{"compound": "orthorhombic Cs2PtTe2", "space_group": "Immm, no. 71", "method": "r2SCAN+rVV10", "average Bader volume per Cs atom [Å³]": 38.5, "average Bader volume per Pt atom [Å³]": 28.5, "average Bader volume per Te atom [Å³]": 40.9}
{"compound": "triclinic C9H13AgBr2N4S", "space_group": "P-1, no. 2", "method": "r2SCAN+rVV10", "average Bader volume per Ag atom [Å³]": 22.0, "average Bader volume per C atom [Å³]": 9.6, "average Bader volume per N atom [Å³]": 11.0, "average Bader volume per H atom [Å³]": 6.1, "average Bader volume per S atom [Å³]": 29.0, "average Bader volume per Br atom [Å³]": 39.1}
{"compound": "monoclinic PaPuSe4Tl2", "space_group": "P2/m, no. 10", "method": "r2SCAN+rVV10", "average Bader volume per Tl atom [Å³]": 31.0, "average Bader volume per Pa atom [Å³]": 22.1, "average Bader volume per Pu atom [Å³]": 22.3, "average Bader volume per Se atom [Å³]": 32.5}
{"compound": "CaRhBN", "space_group": "P4/nmm", "method": "r2SCAN meta-GGA", "average Bader volume per Ca atom [Å³]": 12.1, "average Bader volume per Rh atom [Å³]": 16.7, "average Bader volume per B atom [Å³]": 5.4, "average Bader volume per N atom [Å³]": 17.6}
{"compound": "monoclinic K3Pu2S6Zr", "space_group": "C2/m, no. 12", "method": "r2SCAN+rVV10", "average Bader volume per K atom [Å³]": 20.6, "average Bader volume per Pu atom [Å³]": 21.0, "average Bader volume per Zr atom [Å³]": 13.5, "average Bader volume per S atom [Å³]": 31.1}
{"compound": "rhombohedral Al9Ni3Y", "space_group": "R32, no. 155", "method": "r2SCAN meta-GGA", "average Bader volume per Y atom [Å³]": 15.3, "average Bader volume per Ni atom [Å³]": 29.5, "average Bader volume per Al atom [Å³]": 11.1}
{"compound": "La7Pd5In6Ge3", "space_group": "P-6", "method": "r2SCAN meta-GGA", "average Bader volume per La atom [Å³]": 23.5, "average Bader volume per Pd atom [Å³]": 23.8, "average Bader volume per In atom [Å³]": 26.8, "average Bader volume per Ge atom [Å³]": 24.7}
{"compound": "monoclinic AlCaO5Ta", "space_group": "P2_1/c, no. 14", "method": "r2SCAN meta-GGA", "average Bader volume per Ca atom [Å³]": 12.5, "average Bader volume per Al atom [Å³]": 3.5, "average Bader volume per Ta atom [Å³]": 8.8, "average Bader volume per O atom [Å³]": 15.2}
{"compound": "Sc6SeS5", "space_group": "C2/m", "method": "r2SCAN meta-GGA", "average Bader volume per Sc atom [Å³]": 10.9, "average Bader volume per Se atom [Å³]": 28.0, "average Bader volume per S atom [Å³]": 24.9}
{"compound": "orthorhombic ScTi2", "space_group": "Cmcm, no. 63", "method": "r2SCAN meta-GGA", "average Bader volume per Sc atom [Å³]": 14.8, "average Bader volume per Ti atom [Å³]": 22.3}
{"compound": "monoclinic Ni2Pd5Pt2", "space_group": "C2/m, no. 12", "method": "r2SCAN meta-GGA", "average Bader volume per Ni atom [Å³]": 10.8, "average Bader volume per Pd atom [Å³]": 14.6, "average Bader volume per Pt atom [Å³]": 16.9}
{"compound": "orthorhombic B4HfSc", "space_group": "Immm, no. 71", "method": "r2SCAN meta-GGA", "average Bader volume per Sc atom [Å³]": 9.1, "average Bader volume per Hf atom [Å³]": 11.8, "average Bader volume per B atom [Å³]": 9.7}